rhombohedral CoPtO2 (space group R-3m) by r²SCAN+SOC (remark: not checked against measurements) => square of the intraband plasma energy along the a axis 32.1 eV², cc component of the squared intraband plasma frequency, (ħω_p,cc)² 0.0129 eV²
clean Mo(110) + 14.3 H/nm², recoil ejection of MoH from the surface, kick along the outward normal to the group MoH as a whole with ligands that it shared with its neighbours, which has 10 Mo-Mo, 2 Mo-H and 2 H-Mo bonds to the surface and whose Mo lies 1.08 Å below the highest atom, 0.84 nm² cell at 0 K, one trajectory after a recoil of 8.426 eV, the departing fragment being the kicked atoms with any ligands that hung on them, less any that have broken away by r²SCAN molecular dynamics => upward displacement of the departing fragment at t = 144.26 fs 3.51 Å, upward displacement of the departing fragment at t = 194.8 fs 4.00 Å
p(2×2) asymmetric-dimer reconstruction of clean Ge(100), surface Ge atom (bonded to 3 Ge, and to C of the adsorbate; 0.5 Å below the adsorbate-free surface's top heavy atom) beside intact adsorbed hexafluoroacetylacetone (enol), coverage 0.78 per nm² by r²SCAN+rVV10 => smallest bond length d(Ge–Ge) 2.45 Å, maximum Ge–Ge bond length 2.48 Å, Ge(surface)-C(adsorbate) bond distance 2.06 Å
alpha-Al2O3, W interstitial, net spin 1 μB at charge +1 and 0 μB at charge 0 by DD-r²SCAN + one-dimensional multiphonon theory with HSE06 coupling (remark: other routes probably dominate; depends on where the coupling is taken; such values missed their lab check badly, and real capture can be far faster) => direct multiphonon electron capture cross-section at 300 K, charge state +1 4e-19 cm²
non-crystalline In–Ga–Zn oxide with [In]:[Ga]:[Zn] = 2:3:1, In atom (bonded to 5 O; 2.82 Å from the defect) at interstitial H (charge -1; as a hydroxyl; nearest metals Zn at 2.4 Å, In at 2.5 Å, In at 2.5 Å, Ga at 2.7 Å and Ga at 2.7 Å) by r²SCAN (remark: not checked against measurements; a learned potential made the glass; metals trap two of the electrons, and in HSE06 such forms are almost never as stable as charge +1; without the cell's charged background, about 0.2 eV higher per unit of positive charge; with the core hole its sign may differ) => initial-state In 1s core-level binding energy shift relative to the In average in the defect-free film 0.18 eV, initial-state chemical shift of the In 1s XPS binding energy from the same atom's defect-free value 0.03 eV
a P vacancy near the interface of pseudomorphic In0.5Ga0.5P on GaAs(001), 0.7 Å into the In0.5Ga0.5P from interface 1, at a site bonded to 3 Ga + 1 In by HISS (remark: one site in one model; one charge is only metastable; the same calculation in HSE06 missed its lab check) => thermodynamic charge transition level ε(+3/+1) referenced to the GaAs valence band maximum -0.09 eV, thermodynamic charge transition level ε(+2/+1) referenced to the GaAs valence band maximum -0.24 eV
gaseous SeH(OtBu), name: (tert-butoxo)hydridoselenium by G0W0@ωB97X-D3(BJ)//ωB97X-D3(BJ) => EB of occupied level 1 (numbered from the HOMO, degenerate levels grouped) 8.9 eV, EB of occupied level 2 (numbered from the HOMO, degenerate levels grouped) 10.3 eV, EB of occupied level 3 (numbered from the HOMO, degenerate levels grouped) 11.5 eV, EB of occupied level 4 (numbered from the HOMO, degenerate levels grouped) 12.5 eV, EB of occupied level 5 (numbered from the HOMO, degenerate levels grouped) 12.9 eV, EB of occupied level 6 (numbered from the HOMO, degenerate levels grouped) 13.2 eV
gaseous SrO, name: strontium monoxide by binary-encounter-Bethe (BEB) theory on Hartree-Fock orbitals with an ωB97M-V threshold (remark: not checked against measurements) => ⟨σ_ion v⟩ for Maxwellian electrons at kT_e = 3 eV 1e-14 m³/s
β-Si3N4(0001) (6.0 NH2/nm², 6.0 NH/nm²), O atom (in C4H10O2Sb; bonded to C and Sb; one of 2 alike) of the adsorbed product of the step N-H* + Sb(OEt)3 → N-Sb(OEt)2* + EtOH, coverage 0.67 per nm² by r²SCAN ΔSCF on r²SCAN+rVV10 geometries (remark: not checked against measurements; the product may have lower forms) => initial-state part of the O 1s shift (relative to O bonded to C and Sb in gaseous Sb(OEt)3) -0.64 eV
non-crystalline In–Ga–Zn oxide with [In]:[Ga]:[Zn] = 1:1:2, Ga atom (with a share of the trapped electrons; neighbours O at 1.91, 1.94 and 1.94 Å; nearest metal Ga at 2.44 Å; 1.54 Å from the defect) at an O vacancy holding one H (charge -1; as H on metal; the missing O was bonded to 2 Ga and 1 Zn; nearest metals Ga at 1.5 Å, Ga at 1.7 Å, Zn at 2.1 Å, Zn at 3.2 Å and Zn at 3.4 Å) by r²SCAN ΔSCF (remark: not checked against measurements; a learned potential made the glass; metals trap two of the electrons, and in HSE06 such forms are almost never as stable as charge +1; without the cell's charged background, about 0.2 eV higher per unit of positive charge) => Ga 2p chemical shift in binding energy, referenced to the average of all Ga sites in the defect-free film -0.48 eV
amorphous Ru50Ta50 with one Ru atom replaced by Bi, mean over sites by RPBE on r²SCAN geometries (remark: the same calculation in r2SCAN missed its lab check; a learned potential made the glass; some hops differ from the host atom's; only 1 site gave a value; sites were chosen for an easy hop of the host's atom) => activation energy offset from ruthenium self-diffusion by vacancy hopping (migration energy difference minus vacancy binding energy) -1.01 eV
short-circuited Ru(0001)/ZrO2(111)/Ru(0001) capacitor with a polar Pca2_1 film, 6 cation planes thick, hcp Ru strained to fit the film, abrupt single-domain model, polarization counted from cubic fluorite, with 1/2 H added for each outermost cation at its top interface, polarized toward the top interface by RPBE on r²SCAN+rVV10 geometries (remark: the same calculation in HSE06 missed its lab check) => electron barrier height for polarization directed away from the interface 1.44 eV, electron barrier height for polarization directed toward the interface 1.53 eV, EF − EV at the interface that the polarisation points away from 2.50 eV, EF − EV at the interface that the polarisation points towards 2.41 eV
2H-MoTe2 (space group P63/mmc), Ga substituting for Mo by r²SCAN+rVV10 => Bader charge of the Ga atom in charge state -2 0.68 e
cubic GaP (space group F-43m), interstitial H at the core of the pure-edge Lomer dislocation with P core atoms, Burgers vector 1/2⟨110⟩, line along ⟨110⟩, glide plane (001), core structure: 5/7 ring, one defect per 15.4 Å of line by r²SCAN (remark: not checked against measurements; includes the potential of a charged line, which depends on the cell; the crystal between the cell's cores is strongly sheared) => Fermi level above the bulk VBM at which the defect at the core changes between charge states +1 and -1 0.51 eV
reaction AlH3(N(CH3)3)* → AlH2(N(CH3)3)* + H* on Al-terminated Al3Ta(110) precovered with 7.2 Cl per nm², 1.4 nm² cell by RPBE//rev-vdW-DF2 (remark: the surface itself rearranges; an adsorbed state may be short-lived; the layer has a lower arrangement that the search missed; may include a further rebuilding of the surface) => activation energy from the adsorbed reactant 0.18 eV
cubic GaAs (space group F-43m), As-core undissociated 60° dislocation with Ni on the Ga site,, Burgers vector 1/2⟨110⟩, line along ⟨110⟩, glide plane (111), core structure: glide set, with a 5/7 ring and a single period, one defect per 16.0 Å of line by r²SCAN (remark: this method missed its lab check in Si; an electronic state is unsure) => binding energy to the dislocation in charge state 0 (positive = attractive) 0.62 eV